DFT results

The reaction B-O-H* + SiH3(NiPr2) → B-O-SiH3* + HNiPr2 (next cycle's ligand exchange; following O-H* + BCl3 → O-BCl2* + HCl and then O-BCl2* + H2O → O-BCl(OH)* + HCl and then O-BCl(OH)* + H2O → O-B(OH)2* + HCl; the grafted B is bonded to one O of the surface) on low-cristobalite SiO<sub>2</sub>(101) carrying 4.9 single (Q³) SiOH groups per 100 Å² (1.63 nm² supercell) was studied in r2SCAN+rVV10 (remark: this method missed its lab check on barriers), where its transition-state energy above the adsorbed reactants equals 0.23 eV, its transition state energy E<sub>TS</sub> referenced to the non-interacting reactants equals -0.55 eV, its reverse activation barrier E<sub>a</sub>,r with respect to the adsorbed products equals 0.40 eV and its overall activation energy (maximum energy increase from any state to any later state, including desorption) equals 0.40 eV.